DFT results

Formula, Space group, Case, Functional, Longest distance from Ga to its first shell of neighbours [Å], Strain normal to the (001) plane [%]
ordered ZrMoAl₀.₇₅Ga₀.₂₅, "Amm2, orthorhombic", (001)-plane biaxial strain: +1.2%, DFT (r2SCAN), 2.865, -0.666